Computed values

The reaction Mg(C5H5)2(g) + H* → MgC5H5* + C5H6(g) (exchange with a surface group; the molecule's C atom bonds to the surface group's H atom, and the rest of the molecule stays on the surface) at a surface N atom on H-covered In0.25Ga0.75N(000-1) (H on three top atoms in four, 1.11 nm² cell) was studied in r²SCAN+rVV10 (remark: one random arrangement of the alloy), where its Bader atomic charge Q(N) of the reacting atom in the transition-state structure equals -1.65 e, its Bader atomic charge Q(H) of the reacting atom in the transition-state structure equals 0.28 e and its Bader atomic charge Q(Mg) of the reacting atom in the transition-state structure equals 1.73 e.

The reaction CH3(g) + H* → CH4(g) (abstraction by a radical) at a surface N adatom on H-covered GaN(0001)-2×2 with N adatoms (1.05 nm² cell) was studied in r²SCAN+rVV10, where its Bader atomic charge Q(N) of the reacting atom in the transition-state structure equals -1.25 e, its Bader atomic charge Q(H) of the reacting atom in the transition-state structure equals 0.27 e and its Bader atomic charge Q(C) of the reacting atom in the transition-state structure equals -0.12 e.

The reaction N-[C6H12BO2]* + MoCl5 → N-MoCl4* + [C6H12BO2]Cl at a full inhibitor layer of pinacolborane (bound by HBpin + H* → BC6H12O2* + H2; 1.7 per nm²) on amorphous Si3N4 surface with 4.3 NH2 nm⁻² and 4.3 NH nm⁻² (cell footprint 1.16 nm²) was studied in r²SCAN+rVV10 (remark: one patch of a glass that a learned potential made; the slab has a lower form), where its Bader atomic charge of the N atom taking part in the reaction, at the transition state equals -1.56 e, its Bader atomic charge of the B atom taking part in the reaction, at the transition state equals 2.26 e, its Bader atomic charge of the Mo atom taking part in the reaction, at the transition state equals 2.06 e and its Bader atomic charge of the Cl atom taking part in the reaction, at the transition state equals -0.73 e.

The reaction [C6H6N]* + Ru(tmm)(CO)3 → [C6H6N]Ru(tmm)(CO)2* + CO (Ru(tmm)(CO)3 = tricarbonyl(trimethylenemethane)ruthenium) at a full inhibitor layer of aniline (bound by aniline + OH* → C6H6N* + H2O; 2.7 per nm²) on amorphous TiO2 with 4.1 OH per nm² (1.46 nm² cell) was studied in r²SCAN+rVV10 (remark: an unconfirmed saddle; one patch of a glass that a learned potential made), where its Bader atomic charge of the N atom taking part in the reaction, at the transition state equals -1.27 e, its Bader atomic charge of the Ru atom taking part in the reaction, at the transition state equals 0.86 e and its Bader atomic charge of the C atom taking part in the reaction, at the transition state equals 1.11 e.

The reaction [C6H5N]H* + Ru(EtCp)2 → [C6H5N]Ru(EtCp)* + EtCpH (Ru(EtCp)2 = bis(ethylcyclopentadienyl)ruthenium) at a full inhibitor layer of aniline (bound by aniline + OH* → C6H6N* + H2O; 3.9 per nm²), less one molecule per cell, on amorphous Ta2O5 with 4.7×10¹⁴ OH/cm² (cell footprint 1.27 nm²) was studied in r²SCAN+rVV10 (remark: one patch of a glass that a learned potential made; the slab has a lower form), where its Bader atomic charge of the N atom taking part in the reaction, at the transition state equals -1.33 e, its Bader atomic charge of the H atom taking part in the reaction, at the transition state equals 0.34 e, its Bader atomic charge of the Ru atom taking part in the reaction, at the transition state equals 0.70 e and its Bader atomic charge of the C atom taking part in the reaction, at the transition state equals -0.17 e.

Within r²SCAN+rVV10, the reaction [C7H17NO2Si]H* + MoO2Cl2 → [C7H17NO2Si]MoO2Cl* + HCl at a full inhibitor layer of (3-aminopropyl)triethoxysilane (bound by APTES + H* → SiC7H18NO2* + C2H6O; 1.4 per nm²), less one molecule per cell, on amorphous SiO2 with 4.1×10¹⁴ OH/cm² (cell footprint 1.45 nm²) (remark: one patch of a glass that a learned potential made; the slab has a lower form) is found to have a Bader atomic charge of the N atom taking part in the reaction, at the transition state of -1.17 e, a Bader atomic charge of the H atom taking part in the reaction, at the transition state of 0.41 e, a Bader atomic charge of the Mo atom taking part in the reaction, at the transition state of 2.53 e and a Bader atomic charge of the Cl atom taking part in the reaction, at the transition state of -0.55 e.

The reaction Co(CO)3(NO) → O* + C3CoNO3* on bare Cu(111) (0.88 nm² cell) was studied in r²SCAN+rVV10, where its Bader atomic charge of the N atom taking part in the reaction, at the transition state equals -0.69 e and its Bader atomic charge of the O atom taking part in the reaction, at the transition state equals -0.81 e.

Within r²SCAN+rVV10, the reaction Mg(C5H5)2(g) + H* → MgC5H5* + C5H6(g) (exchange with a surface group; the molecule's C atom bonds to the surface group's H atom, and the rest of the molecule stays on the surface) at a surface N adatom on AlN(0001)-(2×2):H with N adatoms (cell cross-section 1.00 nm² parallel to the surface) (remark: the saddle covers only a later part of the step) is found to have a Bader atomic charge Q(N) of the reacting atom in the transition-state structure of -2.26 e, a Bader atomic charge Q(H) of the reacting atom in the transition-state structure of 0.29 e and a Bader atomic charge Q(Mg) of the reacting atom in the transition-state structure of 1.71 e.

The reaction Ru(EtCp)(NC4H4) → Ru(EtCp)* + NC4H4* (Ru(EtCp)(NC4H4) = (ethylcyclopentadienyl)(pyrrolyl)ruthenium) at a full inhibitor layer of aniline (bound by aniline → C6H6N* + ½ H2; 1.9 per nm²), less one molecule per cell, on bare Ru(0001) (1.57 nm² cell) was studied in r²SCAN+rVV10, where its Bader atomic charge of the N atom taking part in the reaction, at the transition state equals -1.10 e.